Computed values

Within r2SCAN+rVV10, an SnS-type monolayer of SnGeTe2 (Ge and Te above, Sn and Te below) (polar distortion along the in-plane diagonal, lattice fully optimized) (remark: not checked against measurements) is found to have a relative energy E_rel with the polar configuration as reference of 23.80 meV per 4-atom cell.

Within DFT-PBEsol, an SnS-type monolayer of SiGeS2 (Si and S above, Ge and S below) (undistorted form, cell fixed to the polar phase) (remark: not checked against measurements; the gap closes away from the polar form, so it's sensitive to the k-mesh) is found to have a relative energy E_rel with the polar configuration as reference of 634.35 meV per 4-atom cell.

an SnS-type monolayer of SnS (at +4% strain along the zigzag axis with the other axis held, in a form that is relaxed from a start with the two planes slid opposite ways, and the metals close together between the chalcogens, on the polar form's lattice) was studied in DFT-PBEsol (remark: not checked against measurements; the polar form is unstable), where its relative energy E_rel with the polar configuration as reference equals 456.60 meV per 4-atom cell.

a SnS-type SiGeSeTe monolayer in which Si and Se sit on the upper side and Ge and Te on the lower side (in a form that is relaxed from a start with the two planes slid opposite ways, and the metals close together between the chalcogens, on the polar form's lattice) was studied in DFT-r2SCAN (remark: not checked against measurements; the gap closes away from the polar form, so it's sensitive to the k-mesh), where its relative energy E_rel with the polar configuration as reference equals -267.07 meV per 4-atom cell.